Calculated properties

PBEsol run on Ga6P3As2Sb (Pm), point defect V(P)^0 (site 2 of 3), 24-atom cell finished: calculated occupied-unoccupied gap = 0.000 eV
r2SCAN+D3(BJ)-ATM run on BaLaCuS2Se (Cmcm), P substituting for Se, 1 in 6 finished: substitution energy = 2.16 eV
PBEsol run on Sc12Ir2TeSe3 (P-6) finished: ΔH_f = -0.95 eV per atom
r2SCAN run on ordered GaAs0.125Sb0.875 (Amm2), point defect V(Ga)^0 (site 2 of 5), 32-atom cell, from the pure elements (remark: doubtful) finished: energy of formation = 2.38 eV
HSE06 run on scandium vanadium indium nitride Sc2VInN (P4/mmm) finished: electronic DOS in a window of about ±0.4 eV centered on the Fermi energy = 0.320 states/eV per atom, degree of spin polarisation around E_F = 44.76 %, maximum local spin moment = 1.986 μ_B
r2SCAN run on gold indium antimonide Au4In2Sb (R-3m), (10-11) facet, 12.5 Å film finished: mean nearest-neighbour distance = 2.745 Å, slab thickness between the outermost nuclei = 12.22 Å, closest atom–atom distance = 2.684 Å
SevenNet-0 (machine-learned potential) run on MnFe3PtNi3 (P4mm) (remark: without LO-TO splitting) finished: ω_max(Γ) = 322 cm-1
r2SCAN run on Sc6IrCo5 (Cmmm), (010) surface, 13.1 Å film finished: electronic DOS in a window of about ±0.2 eV centered on the Fermi energy = 0.533 states/eV per atom, maximum local spin moment = 1.486 μ_B
PBEsol run on potassium uranium fluoride K2UF6 (P-62m), (10-10) facet, 11.3 Å film finished: E_vac − E_CBM = 2.67 eV
r2SCAN run on beryllium hafnium silicide BeHfSi (P63/mmc), (11-20) facet, 9.2 Å film finished: vacuum work function = 4.60 eV
PBEsol run on scandium titanium arsenide Sc2TiAs3 (I4/mmm), (1 1 0) facet, 5.3 Å film finished: calculated band gap E_g = 0.00 eV
vdW-DF-cx run on CsRb3Pd2Se4 (Cm) (remark: doubtful) finished: harmonic mean of the directional hole effective masses = 1.428 mₑ